{"formula": "Al6 Ga2 N5 P3", "sg": "Cm", "case": "Ge-for-P substitution (site 1 of 3), 1 in 9", "xc": "r2SCAN", "density of states N(E) averaged over approximately EF ± 0.4 eV [states/eV per atom]": 0.086}
{"formula": "B2 C1 V5", "sg": "I4/mcm", "case": "Ti-for-vanadium substitution (8-fold site), 5% Ti", "xc": "r2SCAN", "density of states N(E) averaged over approximately EF ± 0.4 eV [states/eV per atom]": 0.488}
{"formula": "(110) Mn1 Ru1 Sn1 Ti1 surface", "sg": "F4̄3m", "case": "8.7 Å film", "xc": "PBEsol", "total magnetic moment per atom [μ_B/atom]": 0.45}
{"formula": "Sc3AsS2", "sg": "P-3m1", "xc": "PBEsol", "B0 [GPa]": 102}
{"formula": "MnTe2", "sg": "P-3m1", "xc": "LDA", "density of states N(E) averaged over approximately EF ± 0.4 eV [states/eV per atom]": 0.688, "degree of spin polarisation around EF [%]": -4.24, "highest spin moment of any atom [μ_B]": 3.265, "experiment": "MnTe2 (pyrite, Pa-3): ordered moment = 5 μB (for Mn)"}
{"formula": "O9 Te4", "sg": "R3̄", "xc": "GLLB-SC", "computed largest energy gap near the Fermi level [eV]": 3.862, "computed gap between the highest occupied and lowest unoccupied levels [eV]": 3.862}
{"formula": "NiAs-type BaO", "sg": "P63/mmc", "case": "(11-20) surface, 3.7 Å film", "xc": "SCAN+rVV10", "remark": "doubtful: it includes the strain energy of another functional's geometry", "E_surf [J/m2]": 0.51}
{"formula": "(101) Ca4 Pd5 Zr1 surface", "sg": "P4/mmm", "case": "10.1 Å film", "xc": "PET-MAD-S 1.6 (machine-learned potential)", "E_surf [J/m2]": 1.32}
{"formula": "Al1 N2 Ru1 Ti4", "sg": "P6̄m2", "case": "Ir-for-Ru substitution, 1 in 4", "xc": "HSE03", "density of states N(E) averaged over approximately EF ± 0.4 eV [states/eV per atom]": 0.450}
{"formula": "Co1 Ni3 Pt2", "sg": "Cm", "xc": "r²SCAN+rVV10", "remark": "doubtful: it includes the strain energy of another functional's geometry", "E_form [eV/atom]": -0.07}
{"formula": "(101) Ag1 Sn1 surface", "sg": "I4/m", "case": "8.9 Å film", "xc": "r²SCAN+D3(BJ)", "density of states N(E) averaged over approximately EF ± 0.2 eV [states/eV per atom]": 0.365}
{"formula": "Al2 As1 Ga3 In1 N3 P2", "sg": "P1", "xc": "PET-OMat-S (machine-learned potential)", "E_form [eV/atom]": -0.24}
{"formula": "InGa4Al", "sg": "C2/m", "xc": "WC", "remark": "doubtful: it includes the strain energy of another functional's geometry", "E_form [eV/atom]": 0.05}
{"formula": "Fe1 Pd12 Ti3", "sg": "P6̄m2", "xc": "MS0", "remark": "doubtful: the average over energy may be far from the value at the Fermi level itself, and can even change the other way", "density of states N(E) averaged over approximately EF ± 0.4 eV [states/eV per atom]": 0.530, "degree of spin polarisation around EF [%]": -9.35}
{"formula": "(010) Al5 Ga1 Ni6 surface", "sg": "Cmmm", "case": "12.2 Å film", "xc": "r2SCAN", "computed energy band gap [eV]": 0.00}
{"formula": "Hf3 Se10 Zr2", "case": "Sn-for-Zr substitution in a sheet, 1 in 4", "xc": "r2SCAN", "lattice parameter a [Å]": 3.804, "lattice parameter b [Å]": 16.53, "thickness d from the bottommost to the topmost atom [Å]": 3.148, "average distance from the impurity site to the 6 nearest atoms [Å]": 2.714, "relative variation of the area per atom [%]": 0.350}
{"formula": "Br2 Cs1 H1", "sg": "I4/mcm", "xc": "r2SCAN", "B0 [GPa]": 11}
{"formula": "(010) O1 Ti6 surface", "sg": "Cmmm", "case": "8.1 Å film", "xc": "PBEsol+DMFT", "max. long-lived d moment (PM state) [μ_B]": 0.436, "largest instantaneous d-shell magnetic moment [μ_B]": 1.735, "ratio of the quasiparticle effective mass to the band mass": 1.365}
{"formula": "Ag4 Ba1 Ca2 La1", "sg": "R3̄m", "xc": "r²SCAN+D3(BJ)", "density of states N(E) averaged over approximately EF ± 0.4 eV [states/eV per atom]": 0.667}
{"formula": "Ga1 In1 Na2 Se4", "sg": "I4̄", "xc": "PBEsol", "remark": "without LO-TO splitting", "highest optical phonon frequency at Γ [cm-1]": 248}
{"formula": "(101) Cu4 Ni2 Y1 surface", "sg": "I4/mmm", "case": "11.3 Å film", "xc": "HSE06", "density of states N(E) averaged over approximately EF ± 0.2 eV [states/eV per atom]": 0.366}
{"formula": "CrGe", "sg": "P6/mmm", "case": "(10-10) surface, 14.3 Å film", "xc": "PET-OMat-S (machine-learned potential)", "E_surf [J/m2]": 1.65}
{"formula": "Ni1 Pd4 Pt4", "sg": "I4/mmm", "xc": "PBEsol", "density of states N(E) averaged over approximately EF ± 0.4 eV [states/eV per atom]": 1.568, "degree of spin polarisation around EF [%]": -17.26, "isotropic shear modulus μ (Hill approximation) [GPa]": 72.56, "aggregate Young's modulus Y (VRH) [GPa]": 197.7, "C11 [GPa]": 364.6, "C12 [GPa]": 155.6}
{"formula": "Ag2 Al1 Pd2", "sg": "I4/mmm", "case": "neutral Ag vacancy, 25-atom cell", "xc": "HSE06", "density of states N(E) averaged over approximately EF ± 0.4 eV [states/eV per atom]": 0.207}